Calculated properties

HSE06 predicts that BiTlF₆ [R-3, rhombohedral] ((10-10) in-plane biaxial strain of +2.4%, no out-of-plane cell relaxation) has a calculated band gap of 3.5 eV.
PBEsol+DMFT gives KCo₂P₂ [I4/mmm, tetragonal] a calculated band gap of 0.0 eV.
PBEsol gives NiAu₈ [I4/mmm, tetragonal] a calculated band gap of 0.0 eV.
r2SCAN predicts that ZrMoZn₄ [F-43m, cubic] has a calculated band gap of 0.0 eV.
LDA gives ScHfNi₂ [Cmmm, orthorhombic] a calculated band gap of 0.0 eV.
PBEsol+DMFT predicts that CrAuSe4 [P2/m] has a calculated band gap of 0.2 eV.
GLLB-SC gives tetragonal silicon disulfide ((100) in-plane biaxial strain of +1.6%, no out-of-plane cell relaxation) a calculated band gap of 5.5 eV.
B3LYP+SOC gives LuBS₃ [C2/m, monoclinic] a calculated band gap of 2.8 eV.
HSE06 gives RbKCaH4 [I4mm] a calculated band gap of 4.5 eV.
HSE06 gives RbNaAu₄P₂ [I-4, tetragonal] a calculated band gap of 0.9 eV.
HSE06 predicts that BaCa₃O₄ [Cmmm, orthorhombic] has a calculated band gap of 4.3 eV.
HSE06 predicts that AlGa₄PAs₄ [R3m, rhombohedral] (2 GPa) has a calculated band gap of 1.9 eV.
TPSS predicts that NbIr₃ [R-3m, rhombohedral] has a calculated band gap of 0.0 eV.
DD-RSH-CAM predicts that strontium thioaluminate (SrAl₂S₄) [I422, tetragonal] has a calculated band gap of 5.8 eV.
r2SCAN gives TiNbVBi [I4/mmm, tetragonal] ((100) biaxial strain, ε = -0.5%) a calculated band gap of 0.0 eV.
r2SCAN gives HfNi₂Si₂ [I4/mmm, tetragonal] (+2% [001] uniaxial strain, lateral dimensions fixed) a calculated band gap of 0.0 eV.
LDA predicts that Cd₃STe₂ [Imm2, orthorhombic] has a calculated band gap of 0.3 eV.
HISS predicts that Pd [Fm-3m] (+1.5% biaxial strain in the (111) plane) has a calculated band gap of 0.0 eV. When unstrained Pd (Fm-3m) is measured, the band gap is 0 eV (a metal, no gap).
GW (G0W0@r2SCAN) gives BaGeAs₂O₈ [C2/m, monoclinic] ((001) in-plane biaxial strain of -3%, no out-of-plane cell relaxation) a calculated band gap of 6.2 eV.
optB88-vdW gives Au₂ZrAl [P4/mmm, tetragonal] (in the Au₂AgAl lattice) a calculated band gap of 0.0 eV.
r2SCAN+D3(BJ) predicts that Ag₃AuTeSe [Cm, monoclinic] has a calculated band gap of 0.5 eV.
optB88-vdW gives CrB-type YGe [Cmcm, orthorhombic] (under uniaxial strain of -1.2% in the [100] direction) a calculated band gap of 0.0 eV. Experimentally, unstrained YGe (Cmcm) has a band gap of 0 eV (metallic, no gap).
LDA gives Pb₃CdTe₄ [Pmmm, orthorhombic] ((001) biaxial strain, ε = +2%) a calculated band gap of 0.0 eV.
HSE12 predicts that AlPtNiZn [I-4m2, tetragonal] has a calculated band gap of 0.0 eV.